Computed values

crystal  case  theory  remark  narrowest H–Si–N angle [°]  largest hydrogen–silicon–nitrogen bond angle [°]  ∠N–Si–N [°]
gaseous SiH3(Me-amd)⁻  doublet, anion of: (N,N'-dimethylacetamidinato)silane  ωB97X-D3(BJ)  the ion is at best metastable  93  163  70